rhombohedral Hf3V2O10 (hafnium vanadium oxide) in R-3m / r2SCAN / lattice constant a: 3.492 Å / c: 42.20 Å / ρ_calc: 8.912 g/cc / average nearest-neighbor distance: 2.085 Å
orthorhombic Lu2Cu2SrPbS6 in Amm2 / r²SCAN+rVV10 / average electron effective mass: 0.64 m_0
rock-salt InP in Fm-3m, -1.5% biaxial strain in the (001) plane, other dimensions held / r2SCAN / average nearest-neighbor distance: 2.707 Å / shortest P nearest-neighbour distance: 2.707 Å / maximum first-shell bond length around phosphorus: 2.748 Å
tetragonal intermetallic AuZn2Ag in P4/mmm / LDA / calculated electronic band gap: 0.00 eV
tetragonal Rb3MnO4 (rubidium manganese oxide) in I-42m, at the lattice parameters of K3MnO4 / HSE06 / largest local magnetic moment (spin contribution): 1.763 Bohr magnetons
orthorhombic Sn2GePb5 in Amm2 / r2SCAN / E_form: 0.17 eV atom⁻¹
orthorhombic ordered Mg0.6Zn0.4Se0.4Te0.6 in Imm2 / r2SCAN / calculated minimum vertical band gap: 2.231 eV
rhombohedral AuSbO2 in R-3m, under biaxial strain of -3% in the (0001) plane / MS1 / elastic strain energy: 9.853 meV atom⁻¹ / average in-plane stress (tensile positive): -2.850 GPa